Simulation summary

| Compound | Functional | Remark | Activation energy E$_a$ (reference: reactants adsorbed separately) [eV] |
|---|---|---|---|
| reaction HCl* + O* → OH* + Cl* on Al/Cu-terminated η2-CuAl(001) (axes b < c < a) | optB88-vdW//rev-vdW-DF2 | the same calculation in rev-vdW-DF2 missed its lab check | 0.08 |